Computed values

Interstitial silver in In2MgGeN4 (space group No. 121) was studied in r2SCAN, where its net cell magnetic moment change ΔM for one added Ag atom equals 0.00 μ_B.
Within r2SCAN, interstitial silver in MoMg3O6 (space group No. 146) is found to have a net cell magnetic moment change ΔM for one added Ag atom of 1 μ_B.